[HISS] monoclinic HfO2 [P21/c], nearest-neighbor Ca_Hf–V_O pair, 3-fold Hf-coordinated O site, mean distance 2.08 Å, total magnetic moment 1 μB for q = +1 and 0 μB for q = 0 (remark: one charge is never the lowest (negative U); such values missed their lab check): 1D effective phonon energy ħΩ, charge +1, +1/0 CCD = 30 meV, Franck–Condon relaxation energy in charge state 0 after a vertical transition from charge state +1 = 1.53 eV, Huang–Rhys factor S for relaxation in charge state 0 from the geometry of charge state +1 = 42, 1D effective phonon energy ħΩ, charge 0, +1/0 CCD = 32 meV, PL FWHM (0 K, electron capture, initial charge +1) = 0.58 eV
[optB88-vdW//rev-vdW-DF2] SiH3N(CH3)2 on the Si-terminated (110) surface of Mo3Si precovered with 7.4 Br/nm², lateral cell area: 1.35 nm² (remark: the same calculation in rev-vdW-DF2 missed its lab check on clean surfaces; it binds differently on the clean surface): change in adsorption energy relative to the clean surface (positive = weaker binding) = 1.54 eV
[B3LYP-D4/C-PCM] first intermediate in the aqueous oxidation of the Si-Si bond of SiF3-SiH3 (a cluster model of silicon) by HO2⁻, 3 further explicit waters, etchant at 1 mol/L, multistep oxidation; at this point: adduct: Si–O distance to the incoming group = 1.674 angstrom, angle of the new bond relative to the bond to the leaving group = 122 deg
[LAK on r2SCAN geometries] a-Ga-Zn-O (cation ratio Ga:Zn = 1:2), Zn atom (bonded to 4 O at 1.95 to 1.98 Å), undefected host, quenched structure no. 4 (remark: such values missed their lab check; a learned potential made the glass; the sign means little, as η is near 1): ⁶⁷Zn NQCC (C_Q) = 10.6 MHz
[r2SCAN with semicore states] amorphous Ga-Zn oxide (Ga:Zn = 5:1), O atom (bonded to 2 Ga and 1 Zn at 1.81 to 2.00 Å) (the higher in coupling of 2 such), defect-free, quenched sample 8 (remark: such values missed their lab check; a learned potential made the glass): ¹⁷O quadrupolar coupling constant C_Q = 6.15 MHz
[ωB97X-D3(BJ)] the transition state of the gas-phase ligand exchange TaH3Br2 + SiH4 → TaH4Br + SiH3Br, singlet path: breaking Ta–Br bond length = 2.65 angstrom, Ta-Br Mayer bond order (breaking bond) = 0.56, breaking Si–H bond length = 1.63 angstrom, Si-H Mayer bond order (breaking bond) = 0.52, distance between the Ta and H atoms of the bond being made = 1.87 angstrom, MBO of the forming Ta–H bond = 0.40
[rev-vdW-DF2] AlH(CH3)2 on γ-TiAl(110), Al-terminated, precovered with I (7.3 nm⁻²), lateral cell area: 1.37 nm² (remark: the layer has a lower arrangement that the search missed; the search may have missed a lower arrangement of the layer; may include a further rebuilding of the surface; a rough estimate, and no saddle; the path's top lies elsewhere): energy barrier for the molecule to penetrate the adlayer, relative to the gas phase = 0.40 eV
[transition-state theory on r2SCAN+rVV10] hydroxylated α-phase Al2O3(0001) at 15.3 bridging OH per nm², reaction O-SiHCl2* + H2O → O-SiHCl(OH)* + HCl (co-reactant's ligand exchange; following O-H* + SiHCl3 → O-SiHCl2* + HCl; the grafted Si is bonded to one O of the surface), lateral cell size 1.37 nm² (remark: this method missed its lab check on barriers): log10 of the rate constant (s⁻¹) for reaction from the adsorbed state at 300 °C = 7.1, log10 of the rate constant (s⁻¹) for reaction from the adsorbed state at 400 °C = 7.8
[HSE06 ΔSCF on r2SCAN+rVV10 geometries] α-cristobalite SiO2(101) with 2.4 OSiMe3 and 2.4 OH per nm², C atom (in a molecule with no bond to the surface; bonded to 3 H and C; one of 8 alike) of intact adsorbed Hf(NEt2)4, coverage 0.61 per nm² (remark: not checked against measurements; one of several forms of this termination): core-level C 1s binding-energy shift (relative to C bonded to 3 H and C in gaseous Hf(NEt2)4) = -0.61 eV
[PBEsol on rescaled r2SCAN geometries] Ru [P63/mmc], Cl-F pair (both atoms off-center substitutionals on Ru sites), 96-atom supercell, d(Cl–F) = 2.56 Å, site separation 2.65 Å, no common host neighbours, Cl coordinated by 4 Ru, F by 3 Ru (remark: the same calculation in r2SCAN missed its lab check on indium's pairs in Cu and Ag; may include binding to the vacancies beside the guests): binding energy of the complex (positive if association is favoured) = 1.333 eV
[ωB97M-V/SMD//B3LYP-D4] the second transition state in the aqueous cleavage of the Ge-O bond of Ge(OH)3-OGe(OH)3 (a cluster model of GeO2) by H3PO4, 2 further explicit waters, etchant at 1 mol/L, associative path; at this point: H transfer: Ge–O(leaving group) Wiberg bond index = 0.43, IAO partial charge of the central Ge = 1.74 e, IAO-derived partial atomic charge on the O being displaced = -0.86 e
[HSE06 on r2SCAN+rVV10 geometries] wurtzite-structure ZnO containing 4.17 at.% lithium and 4.17 at.% yttrium relative to total cations, zero external stress, single Zn44Li2Y2O48 SQS cell, lowest-lying free (unconstrained) switching path found, 48-f.u. cell (remark: not checked against measurements): polarisation switching barrier = 46.3 meV per formula unit
[rev-vdW-DF2] MoCl4 adsorbed on Si-terminated tetragonal MoSi2(112) precovered with 4.0 N(CH3)2 per nm², lateral cell area: 1.24 nm² (remark: a rough estimate, and no saddle; the path's top lies elsewhere): energy barrier for the molecule to penetrate the adlayer, relative to the gas phase = 0.23 eV
[r2SCAN with HSE06 band edges + a polaron self-interaction correction] InAl3P4 [P-43m], Li on In's site, an ordered alloy, in the growth that favours it most, with chemical potentials relative to the elements of -1.19 eV for Li and -0.64 eV for In (remark: not checked against measurements): formation energy at the VBM for charge state -1 = 3.19 eV
[PBEsol] polar o-ZrO2 co-doped with cation-site La (6.25%) and anion-site H (3.12%), unstressed, one Zr30La2O62H2 SQS, uniform polarization inversion, SA-type oxygen displacement across the cation planes, Pbcm structure on the path (remark: the same calculation in r2SCAN+rVV10 missed its lab check; real films switch at far lower fields): forward intrinsic coercive field (maximum-slope estimate from the switching path) = 14.2 MV/cm, intrinsic coercive field from max. dE/dP along the path, backward switching = 14.2 MV/cm
[r2SCAN+rVV10//rev-vdW-DF2] SiH2I2* → SiHI2* + H* on CoSi(100) (Co/Si-terminated) with 1.3 nm⁻² of preadsorbed N,N'-diisopropylacetamidinate, 1.56 nm² cell, iPr-amd: N,N'-diisopropylacetamidinate (remark: not checked against measurements; a bond is so stretched that an adsorbate may be little more than its pieces; the slab's lower magnetic state isn't used): reaction energy at infinite separation of the adsorbed species = -0.54 eV